Computed values

Compound  Case  Functional  Remark  Result
amorphous SiO2 surface with an F coverage of 4.1 nm⁻²  etch step (*O)2SiF2 + Cl(g) → (*O)SiClF2 + *O• (Cl• breaking the Si-O back bond, from the Si side), one Si at the site coordinated before the step to F at 1.56 and 1.58 Å and O at 1.60 and 1.61 Å, 1.45 nm² simulation cell  rev-vdW-DF2//r2SCAN+rVV10  r2SCAN+rVV10 missed its lab check on barriers; a lower path may exist; one patch of a glass that a learned potential made; one site of one small amorphous model; semilocal DFT tends to lower or remove radicals' barriers; the surface is metastable, as it has a lower form  activation barrier (from the adsorbed state) 1.51 eV; reverse barrier 0.15 eV; overall barrier (largest rise from any state to a later one) 1.51 eV
β-Si3N4(0001) surface with 6.0 NH2/nm² and 6.0 NH/nm²  reaction N-H* + VOCl3 → N-VOCl2* + HCl (first ligand exchange), surface cell area 1.50 nm²  r2SCAN+rVV10  this method missed its lab check on barriers  activation barrier (from the adsorbed state) 0.48 eV; transition-state energy (relative to the separated reactants) -0.55 eV; reverse barrier (from the adsorbed products) 0.37 eV; overall barrier (largest rise from any state to a later one, desorption included) 0.66 eV
(110) surface of germanium with every outermost atom terminated by a single hydrogen atom  etch step (*Ge)(*GeH)2GeBr + HF(g) → (*Ge)(*GeH)GeBrF + *GeH2 (HF breaking the Ge-Ge chain bond), 1.36 nm² supercell  r2SCAN+rVV10  this method missed its lab check on barriers  activation barrier (from the adsorbed state) 2.43 eV; transition-state energy (relative to the separated reactants) 2.14 eV; reverse barrier 1.14 eV